Calculated properties

zinc-blende GaAs (F-43m), O on As's site next to Te on As's site, charge +1, spin 1/2, about C1 symmetry, nucleus: As with 4 Ga at 2.42 to 2.46 Å, 2.46 Å from the atom with the most spin
functional: r2SCAN on HSE06 geometries
remark: this charge is never the stable one; the isotropic part lacks core polarization; in a test radical the isotropic part was over 25% off the all-electron value
⁷⁵As isotropic hfcc: 80.4 MHz
axial hyperfine interaction parameter b for ⁷⁵As (where A∥ = a + 2b): 16.4 MHz